DFT results

| crystal | space group | system | theory | E_vac − E_VBM [eV] |
|---|---|---|---|---|
| Cd4ZnSeTe4 | R3m | (11-20) surface, 8.9 Å film | DFT-LDA | 5.6 |
| Sr₂OTe | No. 63 | (110) facet, 16.2 Å slab | r2SCAN meta-GGA | 4.5 |